r²SCAN predicts that ordered Sc0.75Al0.25N (Pm-3m, no. 221) has a crystallographic density D_x of 4.213 g/cm³, a mean nearest-neighbor separation of 2.206 Å, an a of 4.412 Å, an average bond length from Sc to its 6 closest atoms of 2.206 Å and an average bond length from Al to its 6 closest atoms of 2.206 Å.
PBEsol gives Al on the Si site (site 3 of 8) in 24R-carborundum (R3m, no. 160) (4.17% Al-doped) an a of 3.088 Å, a unit-cell edge length c of 60.59 Å, an average of the 4 shortest interatomic distances from the doping site of 1.984 Å and a relative change in volume per atom of 0.682 %.
r²SCAN gives BaSrTiSnO6 (F-43m, no. 216) (remark: doubtful) an electron band mass of 3.21 m0.
PBE predicts that a (11-20)-oriented surface of ordered WGe0.5Si0.5 (P-6m2, no. 187) (7.8 Å thick) (remark: doubtful: it includes the strain energy of another functional's geometry) has a surface formation energy of 2.31 J m-2.
PW91 predicts that a neutral Hf interstitial in HfZrO4 (I41/a) (24-atom cell, from the pure elements) (remark: doubtful: it includes the strain energy of another functional's geometry) has an E_form of 3.60 eV.
HSE06@PBE predicts that Ru on the Nb site in LiNbF6 (lithium hexafluoroniobate) (R-3, no. 148) (1-in-4 replacement) (remark: doubtful) has a theoretical largest spacing between adjacent energy levels near the Fermi level of 3.809 eV.
LDA gives Cl on the O site (next to 1 Al) in In2ScAlO6 (P-6m2, no. 187) (1-in-18 replacement) (remark: doubtful: it includes the strain energy of another functional's geometry) a ΔE_sub of 4.56 eV.
PBE predicts that a (010)-oriented surface of AuCuSn8 (C222, no. 21) (17.7 Å thick) has a surface formation energy of 0.33 J m-2.
PET-OMat-S+D3(BJ) (machine-learned potential) gives a neutral Ga vacancy (next to 3 As and 1 P) in CuPt-ordered GaP0.5As0.5 (R3m, no. 160) (pure-element reservoirs, 28-atom supercell) an E_form of 3.15 eV.
optB88-vdW gives a (010)-oriented surface of La2PtAu (Amm2, no. 38) (3.9 Å thick) a DOS within ~0.2 eV of E_F of 1.049 states/eV per atom.
PBE gives a (010)-oriented surface of ordered In0.5Al0.25Ga0.25P (Cm, no. 8) (10.1 Å thick) an E_vac − E_CBM of 4.22 eV.
MACE-MPA-0 (machine-learned potential) gives a (100)-oriented surface of ZrTaIr2Si2 (Pmn21, no. 31) (3.9 Å thick) a surface formation energy of 2.26 J m-2.
PBE gives AlSn7Te8 (I4/mmm, no. 139) (far configuration) (remark: doubtful) a total magnetization of the cell of 0.004 Bohr magnetons.
r²SCAN gives a (100)-oriented surface of SrCu2Sb2 (P4/nmm, no. 129) (4.5 Å thick) a surface formation energy of 0.59 J m-2.
PBEsol gives AlIn4GaN6 (Cm, no. 8) an average bond length from Al to its 4 closest atoms of 1.900 Å and an average bond length from In to its 4 closest atoms of 2.160 Å.
LDA predicts that a (11-20)-oriented surface of ZrWC2 (P-6m2, no. 187) (7.7 Å thick) has a work function φ of 3.59 eV.
r²SCAN gives Al on the Zn site in Hg3Zn3Se3Te2S (P31m, no. 157) (1-in-9 replacement) a ΔE_sub of 0.47 eV.
MACE-MPA-0 (machine-learned potential) predicts that Cs4BiNbBr12 (R-3m) has an enthalpy of formation of -1.48 eV per atom.
r2SCAN+D3(BJ) gives Ga on the Sn site in ZrSnS4 (P3m1, no. 156) (1-in-4 replacement) a ΔE_sub of 1.04 eV.
PBEsol+D3(BJ) gives a sheet of Sn3S5Se (R3) (3 layers) (remark: doubtful) an E_vac − E_CBM of 5.38 eV.
PBEsol gives the (100) surface of tetragonal BaPbO3 (I4/mcm) (12.0 Å film) a theoretical minimum direct band gap of 0.246 eV.
r2SCAN+rVV10 gives GeBiSbTe4 (R3m, no. 160) an a of 4.296 Å, a unit-cell edge length c of 41.89 Å, a crystallographic density D_x of 6.798 g/cm³, a mean nearest-neighbor separation of 3.006 Å and a mean interlayer spacing ⟨d⟩ of 13.96 Å.
PBEsol+D3(BJ) gives ordered Na0.5Li0.5H2N (Fdd2, no. 43) (remark: doubtful: it includes the strain energy of another functional's geometry) an enthalpy of formation of -0.50 eV per atom.
PBEsol predicts that a neutral Sn vacancy in LiLaSnP2 (Pmmm, no. 47) (pure-element reservoirs, 30-atom supercell) has an E_form of 0.11 eV.